DFT results

- TiB2(0001) (P6/mmm) deposited on Ba4As2O(001) (I4/mmm): r2SCAN+rVV10 (remark: this method failed a lab check: work of separation) work of separation 1.63 J m⁻²
- InGaSb2(100) (P-4m2) [zincblende (110)] deposited on LaScO3(100) (Pnma): r2SCAN+rVV10 work of separation 0.618 J m⁻², shortest nearest-neighbour distance across the interface 1.91 Å, interface dipole 1.12 eV
- SrSb2O6(10-12) (P-31m) deposited on SrO(100) (Fm-3m): r2SCAN+rVV10 work of separation 1.02 J m⁻², shortest nearest-neighbour distance across the interface 2.01 Å, interface dipole 2.33 eV
- VB(010) (Cmcm) deposited on KAuO2(010) (Pmmm): r2SCAN+rVV10 (remark: this method failed a lab check: work of separation) work of separation 4.73 J m⁻²
- TiSi2(001) (Fddd) deposited on CdS(110) (F-43m): r2SCAN+rVV10 shortest nearest-neighbour distance across the interface 2.30 Å, interface dipole -1.10 eV
- Fe(110) deposited on Sc2O3(110): r2SCAN+rVV10 with HSE06 band edges electron injection barrier 1.98 eV
- Sb3Si on amorphous ZrO2: r2SCAN with HSE06 band edges (remark: a learned potential made the glass; doubtful) hole injection barrier 3.54 eV
- MoSeS/WTeS van der Waals heterostructure: r2SCAN+rVV10 with HSE06 band edges (remark: this method failed a lab check: barrier for holes) VBO (WTeS − MoSeS) 0.253 eV
- Cmcm ScSi(001) on Fm-3m Ir2P(100), fit 2: r2SCAN+rVV10 work of separation 5.17 J m⁻², shortest nearest-neighbour distance across the interface 2.34 Å, work function of ScSi minus that of Ir2P -1.51 eV
- HfSi(001) (Pnma) deposited on W(110) (Im-3m), coincidence cell 3: r2SCAN+rVV10 work of separation 4.26 J m⁻², shortest nearest-neighbour distance across the interface 2.51 Å, work function of HfSi minus that of W -1.17 eV
- P-3m1 BaMg2As2(10-11) on P3m1 CuScS2(11-20): r2SCAN+rVV10 with HSE06 band edges VBO (BaMg2As2 − CuScS2) 0.354 eV, CBO (BaMg2As2 − CuScS2) 0.0787 eV
- BaO(100) (Fm-3m) deposited on CuGaSe2(101) (I-42d): r2SCAN+rVV10 work of separation 0.558 J m⁻², shortest nearest-neighbour distance across the interface 1.85 Å, interface dipole -1.79 eV